DFT results

the saddle point for the gas-phase MoO2Br2 + N2H4 → MoO2(NH2NH)Br + HBr protonolysis reaction (singlet pathway, elementary step 2 of 2) was studied in ωB97X-D3(BJ), where its separation of the hydrogen and bromine atoms between which the reaction forms a bond equals 1.65 Å and its hydrogen-bromine bond order from Mayer analysis for the bond that the reaction forms equals 0.66.